Simulation summary

formula & system & theory & remark & log10 of the rate constant of the reaction from the adsorbed state in s⁻¹ (250 °C) \\
\hline
clean Ru(0001) surface & reaction [C5H6O2]H* + Ru(dmpd)2 → [C5H6O2]Ru(dmpd)* + Hdmpd (Ru(dmpd)2 = bis(2,4-dimethylpentadienyl)ruthenium) at a full inhibitor layer of acetylacetone (enol) (bound by Hacac → C5H7O2* + ½ H2; 2.5 per nm²), less one molecule per cell,, 10 Pa gas pressure, 1.57 nm² cell & transition-state theory on optB88-vdW//r2SCAN+rVV10 & not checked against measurements; from a constrained structure, not a true saddle; with estimated vibrations & -0.2 \\
amorphous SiO₂ surface bearing 4.1 OH groups per nm² & reaction O-H* + Ru(chd)(CO)3 → O-Ru(CO)3(chd·H)* (Ru(chd)(CO)3 = tricarbonyl(1,3-cyclohexadiene)ruthenium) at a full inhibitor layer of butylphosphonic acid (bound by BuPO3H2 + OH* → PC4H10O3* + H2O; 3.4 per nm²), 10 Pa gas pressure, 1.45 nm² cell & transition-state theory on rev-vdW-DF2//r2SCAN+rVV10 & not checked against measurements; from a constrained structure, not a true saddle; one patch of a glass that a learned potential made; the slab has a lower form; with estimated vibrations & -37.7 \\